{"compound": "monoclinic Se4SnV", "space_group": "No. 10", "method": "rVV10", "net magnetic moment [μB/atom]": 0.00}